Computed values

Crystal & Space group & System & Theory & Remark & Substitutional energy [eV] \\
\hline
IrPt$_{2}$Al$_{3}$ & Fmmm, no. 69 & Ge$_{\mathrm{Al}}$ (next to 4 Al, 2 Ir and 6 Pt), 1 in 12 & OFR2 & doubtful: it includes the strain energy of another functional's geometry & 2.05 \\
FePt$_{6}$Cu & P4/mmm, no. 123 & Co$_{\mathrm{Fe}}$, 1 in 4 & SevenNet-0 (machine-learned potential) & - & 0.69 \\
Mg$_{3}$CdZn$_{2}$S$_{6}$ & R3m, no. 160 & O$_{\mathrm{S}}$ (site 5 of 6), 1 in 18 & r²SCAN+D3(BJ) & doubtful: it includes the strain energy of another functional's geometry & -0.89 \\
cadmium diarsenide & I4$_{1}$22, no. 98 & Na$_{\mathrm{Cd}}$, 1 in 8 & MACE-MPA-0 (machine-learned potential) & - & -0.58 \\
BaZn2GeSi & I4mm & Sr substituting for Ba, 1 in 5 & PET-OMAD-S (machine-learned potential) & - & 0.04 \\
IrSF & R3m, no. 160 & I$_{\mathrm{S}}$, 1 in 16 & GGA-PBEsol & doubtful: it includes the strain energy of another functional's geometry & 2.97 \\
zirconium disilicide & Cmcm, no. 63 & Mn$_{\mathrm{Si}}$ (next to 2 Si and 6 Zr), 1 in 36 & HSE & - & 1.08 \\
cubic antiperovskite Ba$_{3}$SnO & - & Cl$_{\mathrm{O}}$, 1 in 8 & r²SCAN & - & 2.33 \\
CdZn$_{3}$STe$_{3}$ & Pm, no. 6 & Br$_{\mathrm{Te}}$ (site 3 of 6), 1 in 12 & r²SCAN & - & 0.64 \\
ordered GaTe$_{0.25}$S$_{0.75}$ & P3m1, no. 156 & Bi$_{\mathrm{Te}}$, 1 in 4 & MACE-MPA-0+D3(BJ) (machine-learned potential) & - & 0.95 \\
Ga$_{2}$AlPSb$_{2}$ & P1, no. 1 & Sn$_{\mathrm{P}}$ (next to 3 Al and 1 Ga), 1 in 6 & r²SCAN+SOC & doubtful: it includes the strain energy of another functional's geometry & 1.57 \\
Hf$_{3}$Ti$_{3}$C$_{2}$N$_{4}$ & P3m1, no. 156 & Mo$_{\mathrm{Hf}}$ (site 2 of 3), 1 in 12 & PET-OMat-S (machine-learned potential) & - & 2.65 \\
germanium carbide & P3m1, no. 156 & N$_{\mathrm{C}}$ (site 4 of 5), 1 in 15 & DFT-LDA & doubtful: it includes the strain energy of another functional's geometry & -0.13 \\
NbGe2 & P3212 & Zr substituting for Nb, 1 in 9 & GGA-PBEsol & - & -0.60 \\
InGa$_{5}$Se$_{2}$S$_{4}$ & Cm, no. 8 & Te$_{\mathrm{Se}}$ (site 2 of 2), 1 in 6 & r²SCAN+D4 & doubtful: it includes the strain energy of another functional's geometry & 0.71 \\
HfZrCTe & P$\bar{3}$m1, no. 164 & Ti$_{\mathrm{Hf}}$, 1 in 8 & r²SCAN+SOC & doubtful: it includes the strain energy of another functional's geometry & 0.35 \\
Zr5Sn3P & P63/mcm & Sb substituting for Sn, 1 in 12 & HSE & - & -0.57 \\
La2CoCuC & P4/mmm & Pt substituting for Cu, 1 in 6 & r²SCAN+SOC & - & -1.89 \\
Ba$_{2}$BiNbO$_{6}$ & C2/c, no. 15 & Sr$_{\mathrm{Ba}}$ (site 2 of 2), 1 in 8 & r²SCAN & doubtful: it includes the strain energy of another functional's geometry & 0.14 \\
NbSn$_{5}$ & Pmma, no. 51 & Ti$_{\mathrm{Nb}}$, 1 in 4 & r²SCAN+SOC & doubtful: it includes the strain energy of another functional's geometry & -0.46 \\
stannite copper cadmium tin selenide & - & Mn$_{\mathrm{Sn}}$, 1 in 4 & HSE & doubtful: it includes the strain energy of another functional's geometry & 0.56 \\
IrSn2 & Fm-3m & Bi substituting for Sn, 1 in 16 & r²SCAN & - & 0.64 \\
copper zinc tin selenide & I$\bar{4}$2m, no. 121 & Cr$_{\mathrm{Cu}}$, 1 in 8 & r²SCAN+rVV10 & doubtful: it includes the strain energy of another functional's geometry & 0.27 \\
Al$_{6}$P$_{2}$As$_{3}$Sb & P3m1, no. 156 & S$_{\mathrm{As}}$ (site 3 of 3), 1 in 9 & SOGGA & - & 0.08 \\